With r2SCAN+rVV10, we obtain for MnPt2Te6 (C2/m) a magnetisation of 0.16 T and a spin polarisation at Fermi level of 63 %. Calculations on Ca3MgGa2 (P4/mmm) with r2SCAN yield a field gradient Vzz (Mg) of 0.13 ×10²¹ V/m², a field gradient's asymmetry (Mg) of 0.00, a quadrupole coupling size (Mg) of 0.636 MHz, a highest NQR line (Mg) of 0.191 MHz, a field gradient Vzz (Ga) of -1.34 ×10²¹ V/m² and a field gradient's asymmetry (Ga) of 0.00. With r2SCAN, we obtain for BaSrBiNbO6 (P222) a nearest neighbours (Nb–O) of 1.94 Å, a nearest neighbours (Bi–O) of 2.18 Å, a nearest neighbours (Sr–O) of 2.48 Å and a nearest neighbours (Ba–O) of 2.74 Å. With r2SCAN+U, we obtain for RbCoOs2O8 (C2/m) a mean Bader charge (Rb) of 0.91 e, a mean Bader charge (Co) of 1.50 e, a mean Bader charge (Os) of 2.48 e and a mean Bader charge (O) of -0.92 e. Calculations on Ca3YIn2 (Pmc21) with r2SCAN yield a mean Bader charge (Ca) of 1.25 e, a mean Bader charge (Y) of 1.28 e and a mean Bader charge (In) of -2.52 e. Calculations on RhPtGe2 (P21/m) with r2SCAN yield a volume of 15.7 Å³ per atom. Calculations on Y3AsO6 (Cmc21) with HSE06 yield a computed band gap of 4.11 eV. Calculations on Cs4AtBr3 (Cmmm) with r2SCAN+rVV10 yield an energy above hull of 54 meV/atom, a density of 4.05 g/cm³ and a formation energy with spin-orbit coupling of -1.866 eV/atom. Calculations on Ag2PbAuBr8 (P2/m) with r2SCAN+rVV10 yield a states at the Fermi level per eV per atom of its element (Ag 4d) of 0.42, a states at the Fermi level per eV per atom of its element (Pb 6s) of 0.025, a states at the Fermi level per eV per atom of its element (Pb 6p) of 0.064, a states at the Fermi level per eV per atom of its element (Au 5d) of 0.74 and a states at the Fermi level per eV per atom of its element (Br 4p) of 0.47. With r2SCAN+rVV10 shifted to the HSE06 gap, we obtain for alpha-lanthanum sesquisulfide a computed onset above band gap of 0.69 eV, an onset of direct absorption at 10 per μm of 3.10 eV, a direct absorption at 589 nm of 0.45 per μm and an efficiency of an ideal solar cell 0.5 μm thick by direct absorption of 13.9 %. Calculations on Tl2AlPu3O12 (C2/m) with r2SCAN shifted to the HSE06 gap yield a computed onset above band gap of 0.10 eV, an onset of direct absorption at 10 per μm of 2.54 eV, a direct absorption at 589 nm of 0.00 per μm and an efficiency of an ideal solar cell 0.5 μm thick by direct absorption of 12.3 %. With r2SCAN, we obtain for MgTaNbO6 (P21212) an elastic constant (C11) of 284 GPa, an elastic constant (C12) of 119 GPa, an elastic constant (C13) of 85.3 GPa, an elastic constant (C22) of 239 GPa, an elastic constant (C23) of 111 GPa and an elastic constant (C33) of 227 GPa. Calculations on Hf3Ni (Pm-3n) with r2SCAN yield an electrons per atom (filled shells, Hf 5d) of 3.1, a band centre from the Fermi level (filled shells, Hf 5d) of -1.56 eV, an electrons per atom (filled shells, Ni 3d) of 8.7 and a band centre from the Fermi level (filled shells, Ni 3d) of -1.81 eV. With r2SCAN+rVV10, we obtain for Tl2Ag2HfSe4 (C2/m) a field gradient Vzz (Tl) of -4.88 ×10²¹ V/m², a field gradient's asymmetry (Tl) of 0.36, a field gradient Vzz (Ag) of -1.93 ×10²¹ V/m², a field gradient's asymmetry (Ag) of 0.25, a field gradient Vzz (Hf) of 9.46 ×10²¹ V/m² and a field gradient's asymmetry (Hf) of 0.80. With r2SCAN, we obtain for CaMgAuGa (Amm2) an absorption of a small sphere in water (400 to 700 nm) of 17 μm²/μm³ and an absorption of a small sphere in water (700 to 1350 nm) of 6.2 μm²/μm³. Calculations on Sr4PdCu3 (Pmm2) with r2SCAN yield a shear modulus of 17.5 GPa, a Young's modulus of 44.3 GPa, a Poisson ratio of 0.26, a density of 4.79 g/cm³, a hydrostatic bulk modulus of 30.6 GPa and a universal anisotropy index of 0.48. With r2SCAN+rVV10, we obtain for C8H18Cd2Cl4N2O6 (P21/c) a mean Bader charge (N) of -1.09 e, a mean Bader charge (H) of 0.27 e, a mean Bader charge (Cd) of 1.28 e, a mean Bader charge (C) of 0.63 e, a mean Bader charge (O) of -1.27 e and a mean Bader charge (Cl) of -0.67 e. Calculations on Ta4CoNi (P4/mcc) with r2SCAN yield a volume of 15.4 Å³ per atom. With r2SCAN, we obtain for Ra2GdSbO6 (Fm-3m) a sizes of spin moments (with spin-orbit coupling, Gd) of 6.81 μB and a net spin moment (with spin-orbit coupling) of 6.97 μB per formula unit. With r2SCAN+U, we obtain for Ba3Fe2PtO9 (P63mc) a sizes of spin moments (with spin-orbit coupling, Pt) of 0.16 μB. Calculations on Zn3(PO4)2·H2O (P21/c) with HSE06 yield a computed band gap of 5.56 eV. Calculations on Nb4Mo3Rh (Pmmm) with r2SCAN yield a permittivity at 633 nm (ε1) of -15 and a permittivity at 633 nm (ε2) of 35. With r2SCAN, we obtain for Y2Rh3GaGe4 (P-4m2) a volume of 17.8 Å³ per atom. With r2SCAN, we obtain for LaAu6Al4 (P-6m2) an electrons per atom (filled shells, Al 3p) of 2.4 and a band centre from the Fermi level (filled shells, Al 3p) of -3.98 eV.